Computed values

clean Pt(111) surface, C atom (in CH3; bonded to 3 H, and to Pt of the surface) of the adsorbed product of the step AlMe2(OiPr) → AlMe(OiPr)* + Me*, coverage 0.94 per nm²
functional: r2SCAN+rVV10
remark: the program warned about the relaxation's electronic state; the product may have lower forms
bond length d(C-H): 1.09 angstrom
C–Pt bond length to the surface: 2.06 angstrom
z coordinate relative to the highest non-hydrogen atom of the slab without adsorbate: 2.3 angstrom

α-quartz SiO2(0001) with 9.7 geminal silanols per nm², C atom (in a molecule with no bond to the surface; bonded to 3 H and C; one of 2 alike) of intact adsorbed iPrOH, coverage 0.70 per nm²
functional: r2SCAN+rVV10
bond length d(C-H): 1.09 angstrom
d(C–C): 1.51 angstrom
z coordinate relative to the highest non-hydrogen atom of the slab without adsorbate: 3.0 angstrom

pristine β-Si3N4(0001), C atom (in C2H8NSi; bonded to 3 H and N; one of 2 alike) of reacted SiH3(NMe2) (split into C2H8NSi (on N and Si) and H (on Si)), coverage 0.67 per nm²
functional: r2SCAN+rVV10
remark: the surface is metastable, as it has a lower form; other products may be lower
bond length d(C-H): 1.09 angstrom
bond length d(C-N): 1.51 angstrom
z coordinate relative to the highest non-hydrogen atom of the slab without adsorbate: 2.0 angstrom

p(2×2)-O/Ir(111) (0.25 ML, fcc hollow), C atom (bonded to H and 2 C, and to Ir of the surface; one of 3 alike) of intact adsorbed CpH, coverage 0.98 per nm²
functional: r2SCAN+rVV10
remark: a bond of the surface opens
bond length d(C-H): 1.08 angstrom
shortest C-C bond distance: 1.42 angstrom
longest C–C bond length: 1.52 angstrom
C–Ir bond length to the surface: 2.20 angstrom
z coordinate relative to the highest non-hydrogen atom of the slab without adsorbate: 1.1 angstrom

Ru(0001)-(1×1)-H with H in all fcc hollows, C atom (bonded to 3 H, and to Ru of the surface) of intact adsorbed CH3, coverage 0.99 per nm²
functional: r2SCAN+rVV10
remark: at best metastable, as a reacted form is lower
bond length d(C-H): 1.09 angstrom
C–Ru bond length to the surface: 2.21 angstrom
z coordinate relative to the highest non-hydrogen atom of the slab without adsorbate: 2.4 angstrom

clean Al(111) surface, C atom (bonded to 2 H and C, and to Al of the surface; one of 2 alike) of intact adsorbed C2H4, coverage 0.91 per nm²
functional: r2SCAN+rVV10
bond length d(C-H): 1.09 angstrom
d(C–C): 1.53 angstrom
C–Al bond length to the surface: 2.04 angstrom
z coordinate relative to the highest non-hydrogen atom of the slab without adsorbate: 2.3 angstrom

clean W(110) surface, C atom (in C5H5; bonded to H and 2 C, and to 2 W of the surface) of the adsorbed product of the step CoCp2 → Co(C5H5)* + C5H5*, coverage 0.88 per nm²
functional: r2SCAN+rVV10
remark: the product may have lower forms
bond length d(C-H): 1.08 angstrom
shortest C-C bond distance: 1.47 angstrom
longest C–C bond length: 1.48 angstrom
shortest adsorbate–surface C–W distance: 2.42 angstrom
longest adsorbate–surface C–W bond: 2.50 angstrom
z coordinate relative to the highest non-hydrogen atom of the slab without adsorbate: 2.1 angstrom

clean Co(0001) surface, C atom (bonded to H and 2 C, and to 2 Co of the surface; one of 2 alike) of intact adsorbed (benzene)(1,3-cyclohexadiene)ruthenium, coverage 1.19 per nm²
functional: r2SCAN+rVV10
remark: partly dissociated, with a bond stretched by over 18%
bond length d(C-H): 1.15 angstrom
shortest C-C bond distance: 1.46 angstrom
longest C–C bond length: 1.50 angstrom
shortest adsorbate–surface C–Co distance: 2.03 angstrom
longest adsorbate–surface C–Co bond: 2.15 angstrom
z coordinate relative to the highest non-hydrogen atom of the slab without adsorbate: 1.8 angstrom

bare (010) surface of NiSi (space group Pnma, b < a and b < c), C atom (bonded to H, 2 C and Zr; one of 5 alike) of intact adsorbed ZrCp(NMe2)3, coverage 0.44 per nm²
functional: r2SCAN+rVV10
remark: the thin slab distorts; the surface is metastable, as it has a lower form; partly dissociated, with a bond stretched by over 18%
bond length d(C-H): 1.08 angstrom
shortest C-C bond distance: 1.41 angstrom
longest C–C bond length: 1.42 angstrom
bond length d(C-Zr): 2.54 angstrom
z coordinate relative to the highest non-hydrogen atom of the slab without adsorbate: 4.2 angstrom

clean Mo(110) surface, C atom (bonded to H and 2 C, and to 3 Mo of the surface) of intact adsorbed RuCp2, coverage 0.89 per nm²
functional: r2SCAN+rVV10
remark: partly dissociated, with a bond stretched by over 18%
bond length d(C-H): 1.09 angstrom
shortest C-C bond distance: 1.47 angstrom
longest C–C bond length: 1.52 angstrom
shortest adsorbate–surface C–Mo distance: 2.49 angstrom
longest adsorbate–surface C–Mo bond: 2.66 angstrom
z coordinate relative to the highest non-hydrogen atom of the slab without adsorbate: 2.0 angstrom

hydroxylated bixbyite In2O3(111), with 3.4 bridging OH per nm², C atom (in CHO2; bonded to H and 2 O) of reacted HCOOH (split into CHO2 (on In) and H (on O)), coverage 0.56 per nm²
functional: r2SCAN+rVV10
remark: other products may be lower
bond length d(C-H): 1.10 angstrom
d_min(C–O): 1.25 angstrom
d_max(C–O): 1.27 angstrom
z coordinate relative to the highest non-hydrogen atom of the slab without adsorbate: 1.0 angstrom

clean monoclinic HfO2(-111) surface, C atom (bonded to 3 H and C) of intact adsorbed Pt(MeCp)Me3, coverage 0.76 per nm²
functional: r2SCAN+rVV10
bond length d(C-H): 1.09 angstrom
d(C–C): 1.49 angstrom
z coordinate relative to the highest non-hydrogen atom of the slab without adsorbate: 3.1 angstrom

clean (100) surface of TiN, C atom (bonded to H and 2 C, and to Ti of the surface; one of 2 alike) of intact adsorbed CoCp(CO)2, coverage 0.86 per nm²
functional: r2SCAN+rVV10
remark: partly dissociated, with a bond stretched by over 18%
bond length d(C-H): 1.09 angstrom
shortest C-C bond distance: 1.41 angstrom
longest C–C bond length: 1.43 angstrom
C–Ti bond length to the surface: 2.63 angstrom
z coordinate relative to the highest non-hydrogen atom of the slab without adsorbate: 2.4 angstrom

clean (110) face of TiO2 in the rutile structure, C atom (in C3H9Si; bonded to 3 H and Si; C-Si 1.88 Å) of reacted SiMe3Cl (split into C3H9Si (on O) and Cl (on Ti)), coverage 0.87 per nm²
functional: r2SCAN+rVV10
remark: other products may be lower
bond length d(C-H): 1.09 angstrom
z coordinate relative to the highest non-hydrogen atom of the slab without adsorbate: 1.8 angstrom

bare AlN(10-10), C atom (bonded to 3 H and C; C-C 1.53 Å; one of 3 alike) of intact adsorbed SiH3(NiPr2), coverage 1.08 per nm²
functional: r2SCAN+rVV10
remark: at best metastable, as a reacted form is lower
bond length d(C-H): 1.09 angstrom
z coordinate relative to the highest non-hydrogen atom of the slab without adsorbate: 3.7 angstrom

hydroxylated monoclinic ZrO2(-111), with 4.5 bridging OH per nm², C atom (bonded to 3 H and O; one of 3 alike) of intact adsorbed Si(nPr)(OMe)3, coverage 0.75 per nm²
functional: r2SCAN+rVV10
remark: a bond of the surface opens
bond length d(C-H): 1.09 angstrom
bond length d(C-O): 1.43 angstrom
z coordinate relative to the highest non-hydrogen atom of the slab without adsorbate: 1.7 angstrom